Calculated properties

compound & space group & system & functional & remark & linear thermal expansion coefficient parallel to the c axis at 300 K [ppm/K] & experimental value \\
\hline
2H-zinc monosulfide & - & at 10 gigapascals & GGA-PBEsol & doubtful & 0.999 & ZnS (wurtzite 2H, P63mc) at ambient pressure: linear thermal expansion coefficient = 6.2 10⁻⁶/K (298 K, average coefficient) \\
trigonal ordered Cd$_{0.5}$Zn$_{0.5}$Te & P3m1, no. 156 & - & GGA-PBEsol & doubtful & 5.366 & - \\
wurtzite cadmium(II) selenide & P6$_{3}$mc, no. 186 & - & GGA-PBEsol & doubtful & 2.669 & linear thermal expansion coefficient = 2.45 10⁻⁶/K (wurtzite, along c, 300 K) \\